Computed values

[r2SCAN on HSE06 geometries] zinc oxide, oxygen divacancy (VO–VO), charge +1, spin 1/2, about C1 symmetry, nucleus: Zn with 3 O at 1.93 to 1.94 Å, 3.35 Å from the atom with the most spin (remark: this charge is never the stable one; the isotropic part lacks core polarization): ⁶⁷Zn Fermi contact parameter a = 70.2 MHz, ⁶⁷Zn dipolar hyperfine coupling T (A∥ = a_iso + 2T) = 5.37 MHz